Simulation summary

ordered MgSe0.8Te0.2 in I-4m2 by DFT (PBE) → electron band mass 0.19 m₀
chalcopyrite MgSiP2 by GLLB-SC → electron band mass 0.37 m₀
Mg4SnSiO8 in F-43m, +3% biaxial strain in the (001) plane by DFT (r2SCAN) → electron band mass 0.34 m₀
SiC in P63mc by DFT (PBEsol) → electron band mass 0.41 m₀; vs lab value: SiC (alpha, wurtzite, P63mc): electron mass = 0.6 m_e (300 K)
MgSiN2 in R3m, +3% biaxial strain in the (0001) plane, other dimensions held by DFT (PBE) → electron band mass 0.23 m₀
LiNa5S6 in Amm2, (001) in-plane biaxial strain of -2.25%, no out-of-plane cell relaxation by DFT (r2SCAN) → electron band mass 0.35 m₀
ordered Sc0.5In0.5N in R-3m by RPBE (remark: doubtful) → electron band mass 0.22 m₀
WHfO5 in Pm, under +2.4% shear between [010] and [001] by mBJ → electron band mass 0.94 m₀